[hybrid DFT (HSE06)] trigonal Pb3Se2Te (P-3m1, No. 164): theoretical band gap = 0.94 eV